Calculated properties

Within a mean-field microkinetic model on rev-vdW-DF2 (worse than guessing on published processes), thermal ALD of NiSi on Ni/Si-terminated NiSi(111) from Ni(dmap)2, then SiHCl3, then H2 (doses: 10 Pa for 2 s then 100 Pa for 10 s then 100 Pa for 10 s, with 5 s purges, dmap: 1-dimethylamino-2-propoxide) (remark: this model missed its lab check; the precursor already loosens a ligand as it lands; the model has no sink for the precursor's carbon, so any that stays limits growth; saturation is unsure, as dense layers rebuild the surface; no growth of NiSi, with solid C favoured; that may be false, as this functional puts deposition too far uphill; not yet steady) is found to have a net Ni gain per ALD cycle at a substrate temperature of 200 °C of 0.014 atoms/nm² and a net Si gain per ALD cycle at a substrate temperature of 200 °C of 0.00 atoms/nm².
NiSi2-on-NiSi2(111) thermal ALD (Si-terminated starting surface, Ni(CH2CHCH2)2 pulse then SiH3CH3 pulse) (doses: 10 Pa for 2 s then 100 Pa for 10 s, with 5 s purges) was studied in a mean-field microkinetic model on optB88-vdW//rev-vdW-DF2 (worse than guessing on published processes) (remark: this model missed its lab check; growth from the precursor alone may be false; the model has no sink for the precursor's carbon, so any that stays limits growth; saturation is unsure, as dense layers rebuild the surface; self-limited growth, off the film's composition, with solid C favoured; may be a numerical spike; growth that counts as self-limited may still rise with the dose), where its net Ni gain per ALD cycle at a substrate temperature of 300 °C equals 7.9 atoms/nm² and its net Si gain per ALD cycle at a substrate temperature of 300 °C equals 3.1 atoms/nm².
thermal ALD of Ni2Si on Ni-terminated δ-Ni2Si(100) (axes b < a < c) from NiCp(NO), then SiH2I2 (doses: 10 Pa for 2 s then 100 Pa for 10 s, with 5 s purges) was studied in a mean-field microkinetic model on r2SCAN+rVV10//rev-vdW-DF2 (worse than guessing on published processes) (remark: this model missed its lab check; the precursor already loosens a ligand as it lands; the model has no sink for the precursor's carbon, so any that stays limits growth; some by-products' volatility is assumed; saturation is unsure, as dense layers rebuild the surface; no growth of Ni2Si, with solid C favoured; that may be false, as this functional puts deposition too far uphill; not yet steady; a gap in growth may be false, as a full layer can jam in the model), where its net Ni gain per ALD cycle at a substrate temperature of 400 °C equals 0.00 atoms/nm² and its net Si gain per ALD cycle at a substrate temperature of 400 °C equals 0.0097 atoms/nm².